Simulation summary

formula & symmetry & system & functional & remark & result \\
\hline
Mg4PBr5 & P-62m & (10-10) surface, 13.6 Å film & DFT-r2SCAN & - & mean distance to the nearest neighbour 2.540 Å; distance between the film's outermost nuclei 11.64 Å; shortest distance between two atoms 2.413 Å \\
Ge$_5$STe$_4$ (010) & Cm & 8.3 Å film & DFT-HSE06 & - & ionization potential 5.15 eV \\
SiSn & P3m1 & (11-20) surface, 4.2 Å film, hydrogen-capped & HSE06@PBE & - & ionization potential 5.33 eV \\
ZrSn$_3$S$_4$Se$_4$ & P3m1 & Bi replacing S (site 1 of 4), 1 in 12 & DFT (LDA) & doubtful & net spin moment of the cell 0.000 μB; largest spin moment on one atom 0.000 μB \\